Computed values

LuCu6Se8 (Fm-3m)
functional: DFT (PBEsol)
density of states within about 0.4 eV of the Fermi level: 0.325 states/eV per atom

In3SiCP2N (Pm)
functional: HSE06 hybrid DFT
remark: doubtful: it includes the strain energy of another functional's geometry
formation energy: 0.11 eV/atom

TiTaMo5 (Fmm2)
functional: rev-vdW-DF2
computed band gap: 0.00 eV

HfPdAgAl (P-43m)
functional: r2SCAN meta-GGA
density of states within about 0.4 eV of the Fermi level: 0.387 states/eV per atom
energy relative to the F-43m order: -2.309 meV/atom